DFT results

| Crystal | Space group | Case | Functional | Result |
|---|---|---|---|---|
| B6PoO12 | R-3 | - | r²SCAN+rVV10 | bulk modulus 28 GPa |
| ordered ZrSe1.5S1.5 | P2_1/m, #11 | (0 0 1) surface | DFT-r2SCAN | surface energy 0.04 J/m² |